Calculated properties

## La₂MgMnO₆ in R3̄, rhombohedral, (112̄0) surface plane, 8.2 Å thick film
r2SCAN+rVV10 results
remark: doubtful: the result may have an error that comes from the set-up or the analysis
largest spin moment on one atom: 2.553 μB

## CaCoGe₂Ni in I4̄m2, tetragonal, neutral Geᵢ defect, cell size N_atoms = 25
LDA results
density of states within about 0.4 eV of the Fermi level: 0.669 states/eV per atom
net spin moment of the cell: 0.078 μB
largest spin moment on one atom: 0.022 μB

## Fe5CoNi4 in P4/m, (101) surface, 8.9 Å film
GGA-PBEsol results
net magnetic moment: 1.8 μB/atom

## GeNTa₃ in Cmcm, orthorhombic, As_Ge defect, site fraction 1/6
GGA-PBEsol results
density of states within about 0.4 eV of the Fermi level: 0.450 states/eV per atom